We ran LDA on ordered Mg0.25Cd0.75Te (space group Pm-3m) and found that its density of electronic states g(E) within roughly 0.2 eV on either side of the Fermi level is 0.467 states/eV per atom.
When ordered In0.5Ga0.5As (space group R-3m) (-0.75% equibiaxial strain in (11-20)) is calculated with PBEsol, the density of electronic states g(E) within roughly 0.2 eV on either side of the Fermi level is 0.520 states/eV per atom and the average vF is 7.977 10⁵ m/s.